According to HSE06+D3(BJ), Cu4Sb4SeS3Te4 [Pm, no. 6] (remark: doubtful: it includes the strain energy of another functional's geometry) has a mixing enthalpy with respect to R-3m CuSbSeTe and R-3m CuSbSTe of 0.749 meV atom⁻¹.
According to DFT (PBEsol), V3Fe2 [P4/mmm] has a heat of formation of -0.16 eV atom⁻¹.
According to sX-LDA, a (11-20) film of KIrS2 (about 11 Å thick (on the ordered crystal's own axes)) has a theoretical smallest valence-to-conduction band gap at the same k-point of 1.197 eV.
According to PET-MAD-S 1.6 (machine-learned potential), Zn2Hg2CdSe5 [R3m, no. 160] has a lowest zone-center optical phonon frequency (negative if imaginary) of 18.53 1/cm.
According to DFT (PBEsol), the Au_Cu defect (site 2 of 2) in CuAgCo3 [Pm, no. 6] (1 in 8) has a DOS near E_F (about ±0.4 eV) of 1.060 states/eV per atom, a spin polarisation near the Fermi level of -70.03 %, a net magnetic moment of the simulation cell (spin only) of 39.92 Bohr magnetons and a largest on-site spin moment of 1.743 Bohr magnetons.
According to GAM, the (100) surface of Pd7ZnSb2As2 [I4/mmm] (8.0 Å film) (remark: doubtful: it includes the strain energy of another functional's geometry) has a γ_surf of 0.44 J m⁻².
At the DFT (r2SCAN) level, the Fe_Ni defect in CuNi4Zr [F-43m, no. 216] (1 in 16) shows a DOS near E_F (about ±0.4 eV) of 0.601 states/eV per atom, a spin polarisation near the Fermi level of -17.41 %, a net magnetic moment of the simulation cell (spin only) of 4.987 Bohr magnetons and a largest on-site spin moment of 2.874 Bohr magnetons.
According to hybrid DFT (HSE06), ZrAg2Cs2S3Se [P1, no. 1] has a theoretical largest E_g near the Fermi energy of 2.924 eV and a theoretical energy gap between occupied and unoccupied states of 2.924 eV.
According to DFT (r2SCAN), the (001) surface of SrPtH4 [Immm] (3.5 Å film) has an electron affinity of 3.89 eV.
At the PET-MAD-S 1.6 (machine-learned potential) level, a (110)-oriented surface of ZnCuLaMg [F-43m, no. 216] (9.7 Å film) shows a γ_surf of 0.91 J m⁻².
At the DFT (PBEsol) level, a (100)-oriented surface of Rh2NdGe2 [I4/mmm, no. 139] (6.2 Å film) shows a mean nearest-neighbour distance of 2.547 Å, a slab thickness d between the centres of the outermost atoms of 4.273 Å and a shortest interatomic distance of 2.379 Å.
At the PBEsol+DMFT level, a (110) film of FeNi (about 10 Å thick ({110} on the underlying cubic axes), with Mo for the outermost Fe) shows a theoretical VBM–CBM gap of 0.00 eV.